According to r²SCAN, a C atom occupying a N lattice site (site 5 of 8) in YSc<sub>4</sub>In<sub>3</sub>N<sub>8</sub> (space group Pm) (1 in 16) has a length of lattice vector a of 5.662 Å, a b-axis length of 3.274 Å, a c of 10.82 Å, a mean distance between the dopant and its 6 nearest neighbours of 2.313 Å and a lattice volume change on a per-atom basis of 0.794 %.

At the r²SCAN level, potassium iodate (space group Pmn2<sub>1</sub>) (remark: doubtful: two programs disagree under PBEsol) shows an E<sub>form</sub> of -1.1 eV/atom. Measurements on KIO3 (P1) find a formation enthalpy of -501.4 kJ/mol, or -1.039 eV/atom (298 K).

At the mBEEF level, Zr<sub>5</sub>Pb<sub>3</sub>Sb (space group P6<sub>3</sub>/mcm) shows a N(E) within ~0.4 eV of E<sub>F</sub> of 0.495 states/eV per atom.

According to r2SCAN0, an In atom occupying a Si lattice site in silicon disulfide (space group P2<sub>1</sub>/c) (12.5% In) has a calculated widest band gap in the vicinity of the Fermi level of 3.155 eV, a calculated gap between the highest occupied and lowest unoccupied levels of 1.117 eV, a total spin magnetic moment of the cell of 1 μ_B and a highest spin magnetic moment among all atomic sites of 0.384 μ_B.

At the r²SCAN level, a S atom occupying a N lattice site (next to 6 Y) in YLuN<sub>2</sub> (space group P-3m1) (5.56% S) shows a calculated widest band gap in the vicinity of the Fermi level of 0.426 eV and a calculated gap between the highest occupied and lowest unoccupied levels of 0.000 eV.

According to optPBE-vdW, a Cd atom occupying an Al lattice site in TaCu<sub>2</sub>Al (space group P4mm) (1 in 8) has a N(E) within ~0.4 eV of E<sub>F</sub> of 0.425 states/eV per atom.

According to HSE, a neutral Sc vacancy (site 3 of 3) in Sc<sub>5</sub>O<sub>2</sub> (space group P-1) (28-atom cell, Sc-rich) (remark: doubtful: it includes the strain energy of another functional's geometry) has an E<sub>f</sub> of 1.9 eV.

According to PET-OMAD-S (machine-learned potential), Ti<sub>3</sub>NbAl<sub>6</sub>Pt<sub>6</sub> (space group Pmm2) has an isotropic shear modulus μ (Hill approximation) of 75.85 GPa, a Young's modulus E in the Hill approximation of 196.5 GPa, a highest phonon frequency at q = 0 for the cell used in the calculation of 362.3 cm⁻¹, an enthalpy of mixing ΔH<sub>mix</sub> from the Pmmn end members Nb<sub>2</sub>Al<sub>3</sub>Pt<sub>3</sub> and Ti<sub>2</sub>Al<sub>3</sub>Pt<sub>3</sub> of -10.04 meV atom⁻¹, a Poisson's ratio (Hill) of 0.295 and a longitudinal wave velocity of the polycrystalline aggregate of 4.929 km s⁻¹.